Simulation summary

According to HISS, P substituting for Te (next to 2 V and 1 Zr) in a sheet of ZrV2Te6 (1 in 18) (remark: doubtful) has a net spin magnetic moment per cell of 8.732 Bohr magnetons.
At the EAM (force field) level, Mo$_{5}$Ta$_{4}$ in I4/mmm shows a volume per atom of 16.5 Å³ per atom.
At the PBEsol+U level, the (11-20) surface of KPrTe2 in R-3m (4.6 Å film) shows a maximum site-projected spin moment of 1.935 Bohr magnetons.
At the vdW-DF3-opt2 level, Cu$_{3}$Ge in Pm$\bar{3}$m shows a near-Fermi-level density of states (DOS, window half-width ≈ 0.4 eV) of 0.332 states/eV per atom.
At the r²SCAN level, substitutional Pb on the In site (site 3 of 3) in AlInP$_{2}$ in Pm (site fraction 1/6) (remark: doubtful) shows a net spin magnetic moment per cell of 0.111 Bohr magnetons and a maximum site-projected spin moment of 0.020 Bohr magnetons.
According to r²SCAN, Ba$_{2}$N$_{2}$F in C2/c has a minimum distance between any two atoms of 1.283 Å.
According to r2SCAN+rVV10, a (11$\bar{2}$0) slab of Al$_{3}$GaPSb$_{3}$ in R3m (10.6 Å thick) has an electron affinity (EA) of 4.30 eV.
According to LDA, the (110) surface of Ag3Cu2 in P4mm (8.1 Å film) (remark: doubtful) has a near-Fermi-level density of states (DOS, window half-width ≈ 0.2 eV) of 0.333 states/eV per atom.
According to MGGAC, substitutional Sb on the Te site (site 6 of 7) in Mo$_{2}$W$_{2}$STe$_{7}$ in P1 (site fraction 1/14) (remark: doubtful: the moment doesn't fit the electron count, so bands are partly filled on this k-mesh) has a net spin magnetic moment per cell of 0.725 Bohr magnetons and a maximum site-projected spin moment of 0.150 Bohr magnetons.
According to r2SCAN+D3(BJ)-ATM+SOC, a (101) slab of GaAuSe$_{2}$ in I$\bar{4}$2m (15.4 Å thick) (remark: doubtful: it includes the strain energy of another functional's geometry) has a specific surface energy of 0.36 J m⁻².
According to PBEsol, a (010) slab of ScTeSe in Cmcm (14.5 Å thick) has a specific surface energy of 0.56 J m⁻².
According to HSE06, a (110) slab of Ru$_{3}$Ti$_{5}$ in P4/mmm (6.5 Å thick) has an E$_{vac}$ − E$_{F}$ of 4.39 eV.
According to PBEsol, a (100) slab of Ni$_{2}$SrP$_{2}$ in I4/mmm (3.9 Å thick) has an E$_{vac}$ − E$_{F}$ of 4.76 eV.
At the r²SCAN level, Cr substituting for W (site 1 of 2) in TiW4Si10 in I4/mmm (25% Cr) shows a lattice constant a of 3.177 Å, a c of 39.17 Å, an average bond length at the dopant site (10 nearest neighbors) of 2.536 Å and a relative change in volume per atom of -2.464 %.
According to r²SCAN, the (100) surface of HfNb2Ga2 in P4/mbm (17.5 Å film) has an E$_{vac}$ − E$_{F}$ of 3.95 eV.
At the LDA level, In$_{2}$Cu in I4$_{1}$/acd shows a near-Fermi-level density of states (DOS, window half-width ≈ 0.4 eV) of 0.311 states/eV per atom.
At the PBEsol level, substitutional Zr on the Al site (site 1 of 2) in Al$_{4}$SrO$_{7}$ in C2/c (site fraction 1/8) shows a substitutional energy of 1.26 eV.
According to HSE06, substitutional Mn on the Cu site in CuIrSr$_{2}$O$_{6}$ in I4/m (site fraction 1/5) (remark: not the ground state; doubtful: it includes the strain energy of another functional's geometry) has a substitutional energy of -3.39 eV.
At the r²SCAN level, the (110) surface of Pt5Ni4 in I4/mmm (17.0 Å film) shows a net spin moment of 0.62 Bohr magnetons per atom.
At the PBEsol level, the (100) surface of LaCoSi3 in I4mm (6.2 Å film) shows a near-Fermi-level density of states (DOS, window half-width ≈ 0.2 eV) of 0.494 states/eV per atom.
At the LDA+U level, a (100) slab of NiCdF$_{4}$ in Cmmm (10.4 Å thick) shows a net spin moment of 0.33 Bohr magnetons per atom.
Measurements on bulk AlNi3 (Cu3Au type, Pm-3m) find a band gap of 0 eV (a metal, no gap). At the HSE06 level, a (100) slab of AlNi$_{3}$ in Pmmn (8.1 Å thick) shows a theoretical bandgap of 0.00 eV.
At the PBEsol level, Al$_{4}$RhYGe$_{2}$ in R$\bar{3}$m (remark: without LO-TO splitting) shows an ω$_{max}$(Γ) of 313 cm⁻¹.
At the LDA level, Rb$_{4}$ICl$_{7}$ in Amm2 shows a theoretical bandgap of 1.69 eV.